Formula & Symmetry & Method & E_form [eV per atom] \\
\hline
Cd4Te3S & P-4m2, #115 & r2SCAN+rVV10 & -0.56 \\
Be7Sn8GeAs16 & I-4, #82 & r2SCANh & -0.18 \\
SrY2O4 & Pnma & r2SCAN+rVV10 & -3.69 \\
Ag7Sn3 & P21/m, #11 & r2SCAN+rVV10 & 0.03 \\